Simulation summary

- Cu2Ru2AsSb (P4mm): PET-OMat-S (machine-learned potential) bulk modulus 131 GPa
- InBP2 (R3m): PET-MAD-S 1.6 (machine-learned potential) energy of formation 0.05 eV/atom